{"formula": "CuFeSc2O5", "sg": "P-6m2", "xc": "r²SCAN+U", "lightest principal electron mass [m_e]": 1.88, "energy separation to the next conduction band at the CBM [eV]": 0.32, "minimum interband spacing to the next-higher band over near-edge electron states [eV]": 0.14, "energy of the lowest opposite-spin conduction state above the conduction band minimum [eV]": 0.00, "hole effective mass in the lightest direction [m_e]": 2.59, "vertical energy spacing from the valence band edge to the next band below [eV]": 0.06}